Computed values

Task: estimate the HSE06 on r²SCAN geometries (VASP) result for B_C at the (0001) double Shockley stacking fault (2SSF) of type (6,2) in SiC in P6$_{3}$mc (4H, Zhdanov sequence running toward the Si face, q = -1, with respect to the same defect at the bulk cubic site on the polar fault's low-energy side) (remark: not checked against measurements; uncertain by about 0.01 eV from the potential step across the fault).
Answer: site energy at 0.9 Å from the fault center toward the cation face (cubic stacking) 0.165 eV, relative energy of the site in a cubic-stacked layer 1.6 Å from the fault centre towards the anion-terminated face 0.231 eV and site energy at 3.5 Å from the fault center toward the cation face (cubic stacking) 0.099 eV